First-principles data

DFT (PBEsol) gives S_N (next to 1 Ga and 3 In) in Ga1 In1 N2 in R3m, No. 160 (7.14% S doping) a calculated gap between the highest occupied and lowest unoccupied levels of 0.000 eV.

DFT (PBEsol) predicts that neutral V_O (4-fold site) in O6 Ru1 Sr2 Zr1 in I4/m, No. 87 (calculated in a cell of 30 atoms) has a spin polarization P close to the Fermi level of -68.51 %.

DFT (PBE) predicts that the (11-20) surface of CdHgSSe in R3m (4.3 Å film) has an electron affinity of 4.12 eV.

DFT (PBEsol) gives neutral V_Te in Cl1 La1 Te1 in Pnma, No. 62 (calculated in a cell of 24 atoms) an average outward breathing displacement of the defect's nearest neighbours of -0.020 angstrom and a largest displacement of a host atom of 0.137 angstrom.